| formula | space group | case | method | remark | result | experiment |
|---|---|---|---|---|---|---|
| monoclinic AlAs3In4Sb2 | Cm, monoclinic | - | SevenNet-l3i5+D3(BJ) (machine-learned potential) | without LO-TO splitting | top zone-centre optical mode 332 cm⁻¹ | - |
| trigonal C4CrSiTi2 | P3m1, trigonal | - | TM | - | enthalpy of formation 0.02 eV/atom | - |
| tetragonal RuY3Zn2 | P4/mmm, tetragonal | - | SevenNet-l3i5 (machine-learned potential) | - | average volume per atom 21.8 Å^3/atom | - |
| elpasolite-type AlCs2F6Na | - | (001) plane strained biaxially by +2% | hybrid DFT (HSE06) | - | lowest zone-center optical phonon frequency (negative if imaginary) 77.18 cm⁻¹ | - |
| cubic Mg2Si | Fm-3m, cubic | (001) plane strained biaxially by +1% | hybrid DFT (HSE06) | - | calculated bandgap energy 0.51 eV | unstrained Mg2Si (cubic, Fm-3m): band gap = 0.77 eV |
| Hf2TaAl | P4/mmm | - | rev-vdW-DF2 | - | mean density of states in a window of roughly ±0.2 eV centred on E_F 1.109 states/eV per atom; average electron speed at the Fermi level 2.819 10⁵ m/s | - |
| tetragonal Ag4Br5Na | I4/mmm, tetragonal | (001) plane strained biaxially by +0.8% | DD-RSH-CAM | - | calculated lowest direct band-gap energy E_dir 4.565 eV | - |
| monoclinic AsNSr6 | C2/m, monoclinic | [100] axis strained uniaxially by -3% | r2SCAN+D3(BJ)-ATM | - | average volume per atom 39.1 Å^3/atom | - |
| hexagonal Co2In3Nb3 | P-62m, hexagonal | - | BLYP | - | net spin moment 0.23 Bohr magnetons per atom | - |
| monoclinic AtBiS | P2_1/m, monoclinic | [100] axis strained uniaxially by +3% | PET-MAD-S 1.6+D3(BJ) (machine-learned potential) | without LO-TO splitting | top zone-centre optical mode 249 cm⁻¹ | - |
| monoclinic CsHg2RbS4Tl2 | P2, monoclinic | (001) plane strained biaxially by +1% | DFT (PBEsol) | - | mean clamped-ion dielectric constant 5.290; directionally averaged long-wavelength refractive index 2.300 | - |
| NaCd2GaSe2S2 | Fmm2 | - | PET-MAD-S 1.6 (machine-learned potential) | - | isotropic shear modulus μ (Hill approximation) 14.23 GPa; Young's modulus (Voigt–Reuss–Hill average) 38.51 GPa; highest phonon frequency at q = 0 for the cell used in the calculation 335.7 cm⁻¹; formation energy referenced to the I-42m phases of NaCd2GaS4 and NaCd2GaSe4 3.321 meV atom⁻¹; Poisson's ratio (Hill) 0.353; polycrystalline P-wave velocity 3.805 km/s | - |
| LiZrNO | Pmmn | - | DFT (r2SCAN) | - | electron effective mass m* 0.72 m_0 | - |
| NaLa2TlTe4 | P2/m | - | evGW@r2SCAN | - | calculated bandgap energy 1.98 eV | - |
| orthorhombic AgPdRhZr | Pmmm, orthorhombic | - | hybrid DFT (HSE06) | - | average volume per atom 16.2 Å^3/atom | - |
| monoclinic CNNb2Ru2 | Pm, monoclinic | - | vdW-DF2 | - | mean density of states in a window of roughly ±0.2 eV centred on E_F 0.611 states/eV per atom | - |
| orthorhombic Ca3MgO4 | Cmmm, orthorhombic | - | hybrid DFT (HSE06) | - | calculated bandgap energy 5.59 eV | - |
| tetragonal Au5SbZr | P4/mmm, tetragonal | - | DFT (r2SCAN) | - | enthalpy of formation -0.19 eV/atom | - |
| trigonal Ba3Hf2O9Zr | P-3m1, trigonal | - | hybrid DFT (HSE06) | - | calculated bandgap energy 5.01 eV | - |
| rhombohedral CMgN2 | R-3m, rhombohedral | [0001] axis strained uniaxially by +3% | DFT (PBEsol) | - | calculated lowest direct band-gap energy E_dir 4.422 eV | - |
| trigonal GeSSe3Sn | P3m1, trigonal | - | r2SCAN+D3(BJ) | - | average volume per atom 23.8 Å^3/atom | - |
| tetragonal Ge2Se8SiSn | P-4, tetragonal | - | DFT (PBEsol) | - | directionally averaged long-wavelength refractive index 2.797 | - |
| tetragonal Cu5PdSn2 | I4/mmm, tetragonal | - | DFT (PBEsol) | - | calculated bandgap energy 0.00 eV | - |
| hexagonal CaGa2Rh3 | P6/mmm, hexagonal | - | rev-vdW-DF2 | doubtful | mean density of states in a window of roughly ±0.2 eV centred on E_F 0.531 states/eV per atom | - |
| hexagonal CMo2P | P6_3/mmc, hexagonal | keeping the V2CP lattice | hybrid DFT (HSE06) | doubtful | mean density of states in a window of roughly ±0.2 eV centred on E_F 0.378 states/eV per atom | - |
| rhombohedral S2Se4Zr3 | R3, rhombohedral | under uniaxial strain of +2% in the [0001] direction, other dimensions fixed | HSE06+D3 | - | calculated lowest direct band-gap energy E_dir 1.894 eV; strain energy per atom 0.470 meV atom⁻¹; stress along the uniaxial loading direction (positive for tension) 0.381 GPa | - |
| trigonal CrHfN3W | P3m1, trigonal | keeping the CrTiWN3 lattice | DFT (PBEsol) | without LO-TO splitting | top zone-centre optical mode 716 cm⁻¹ | - |
| hexagonal Al3Sc2Zn | P6_3/mmc, hexagonal | - | vdW-DF3-opt2 | - | enthalpy of formation -0.47 eV/atom | - |
| LiCa2AgBr6 | R3 | +4.5% uniaxial strain along [1-100], other dimensions held | hybrid DFT (HSE06) | without LO-TO splitting | top zone-centre optical mode 208 cm⁻¹ | - |
| tetragonal LaMgNS | P4/mmm, tetragonal | - | TASK | doubtful | orientationally averaged effective hole mass (harmonic average) 0.590 m_0 | - |
| TiNbC | R-3m | - | SG4 | - | enthalpy of formation -0.63 eV/atom | - |
| monoclinic AgCl6KSb | C2, monoclinic | - | DFT (LDA) | doubtful: it relaxed to a cell whose proportions differ from the given one's by over 8% | average volume per atom 27.4 Å^3/atom | - |